DFT-r2SCAN gives a Ga atom (with a share of the trapped electrons; neighbours O at 1.93, 1.93, 2.01 and 2.05 Å; nearest metal In at 2.86 Å; 1.86 Å from the defect) at an O vacancy (charge 0; the missing O was bonded to 1 In and 2 Ga; nearest metals In at 1.5 Å, Ga at 1.9 Å, In at 3.2 Å, Ga at 3.2 Å and Ga at 3.4 Å) in a-In-Ga-O (cation ratio In:Ga = 2:1) (remark: a learned potential made the glass; includes a lasting rearrangement of the glass) a gain of s electrons in the atom's sphere (relative to the same atom without the defect) of 0.06.

r²SCAN+rVV10 predicts that the etch step (*O)3Si(OH) + HF(g) + H2O(g) → (*O)2SiF(OH) + *OH + H2O(g) (HF breaking the Si-O back bond, with H2O as the proton's relay) on amorphous SiO2 with 4.1 OH per nm² (at a site where one Si atom starts bonded to O at 1.60, O at 1.63, O at 1.64, O at 1.64 Å, 1.45 nm² cell) (remark: this method missed its lab check on barriers; a higher saddle may lie on the way; one patch of a glass that a learned potential made; one site of one small amorphous model; the surface is metastable, as it has a lower form) has an activation barrier (from the adsorbed state) of 1.05 eV, a transition-state energy (relative to the separated reactants) of -0.40 eV and a reverse barrier (from the adsorbed products) of 0.33 eV.

r²SCAN+rVV10 predicts that the initially bare (1-102) surface of α-Al<sub>2</sub>O<sub>3</sub> after O → 2 Br exchange at 0.8 O sites per nm² (1.22 nm² cell) has a highest occupied level of the slab's upper half (relative to vacuum) of -6.58 eV and a lowest unoccupied level of the slab's upper half (relative to vacuum) of -2.39 eV.

r²SCAN with HSE06 band edges predicts that Br on O's site in cubic Sc2O3 in Ia-3 (remark: a further charge may be stable; this method missed its lab check) has a lowest stable charge of -1 e.

DFT-r2SCAN gives GaN (P63mc) at a doping level of 1.2×10²¹ cm⁻³ (2.78% substitution of Ga by Zr) (periodic array of neutral dopants, at the undoped r2SCAN lattice, no spin-orbit coupling) (remark: not checked against measurements) a dopant scattering potential for electrons (rms matrix element times cell volume, between states 0.61 Å⁻¹ apart and 1.21 eV from the band edge) of 16 eV Å³.

DFT-r2SCAN gives an O atom (bonded to 3 In and 1 Zn; 3.99 Å from the defect) at an O vacancy holding two H (charge 0; as two H on metals; the missing O was bonded to 1 Ga and 3 Zn; nearest metals Zn at 1.9 Å, Zn at 2.0 Å, Zn at 2.5 Å, Ga at 3.2 Å and Zn at 3.3 Å) in amorphous InGaZnO_x (In/Ga/Zn molar ratio 2/1/3) (remark: such values missed their lab check; a learned potential made the glass) a quadrupole coupling C_Q of ¹⁷O of -2.85 MHz and a field-gradient asymmetry η of 0.47.

rev-vdW-DF2//r²SCAN+rVV10 gives the etch step F(g) → F (on its neighbour Si), with the surface's Si-Si (the named bond) parted (the first reaction of F• near the Si-Si dimer bond of (*Si)2(*SiCl)SiCl) on silicon (100)-(2×1) with a single chlorine on each dimer atom (1.18 nm² cell) (remark: not checked against measurements) a reaction energy (from the separated reactants to the product) of -3.87 eV.

rev-vdW-DF2//r²SCAN+rVV10 predicts that the reaction Ga(CH3)3(g) + H* → Ga(CH3)2* + CH4(g) (exchange with a surface group; the two bonds swap partners) at a surface Ge atom on H-covered Ge(001)-2×1 (2.56 nm² cell) (remark: not checked against measurements) has an activation barrier (from the adsorbed state) of 0.79 eV, a transition-state energy (relative to the separated reactants) of 0.39 eV, a reverse barrier (from the adsorbed products) of 1.68 eV and an overall barrier (largest rise from any state to a later one, desorption included) of 0.79 eV.